Simulation summary

* ordered Hf0.5Ti0.5GeO4 (Pm): DFT (PBE) (remark: doubtful) hole eff. mass (directional harmonic avg.) 3.369 m_e
* Zr2CN (P4/mmm), +3% biaxial strain in the (100) plane, other dimensions held: DFT (PBEsol) (remark: without LO-TO splitting) highest optical phonon frequency at Γ 488 cm^-1
* hexagonal diamond Sn (P63/mmc), -2% biaxial strain in the (11-20) plane: PET-OMat-S (machine-learned potential) (remark: without LO-TO splitting) highest optical phonon frequency at Γ 189 cm^-1 [observed: Sn (β-Sn, I41/amd): highest zone-centre phonon = 126.6 cm⁻¹ (Γ5 mode, zero-pressure value of fit to pressure data, Raman spectroscopy)]
* WMoO6 (P4cc), +2% biaxial strain in the (110) plane, other dimensions held: revPBE calculated lowest direct bandgap 0.382 eV
* RhCu3 (Cmme), on the lattice of CoCu3: WC density of states within about 0.2 eV of the Fermi energy 0.644 states/eV per atom
* scandia (R-3c), on the lattice of Ga2O3: DFT (PBEsol) average nearest-neighbor distance 1.938 Å, ⟨d⟩ from the Sc site to its 6 NNs 2.006 Å
* K2V2O3F2 (C2/m): PBE+U net magnetization 0.0 Bohr magnetons per atom
* N2TaW (P3m1): vdW-DF-C09 density of states within about 0.2 eV of the Fermi energy 0.610 states/eV per atom